SrCoN (space group No. 131) by r2SCAN -> density 5.26 g/cm³
GaTa4Se8 (space group F-43m) by r2SCAN -> density 8.32 g/cm³
Sr2PdAu3Sn4 (space group P-4m2) by r2SCAN -> density 9.06 g/cm³
Ca5V3O12 (space group Pnma) by r²SCAN+U -> density 3.22 g/cm³